BLYP run on Ga₄AlB₃N₈ (Pmm2, No. 25) (remark: doubtful: it includes the strain energy of another functional's geometry) finished: formation energy from the elements = -0.47 eV per atom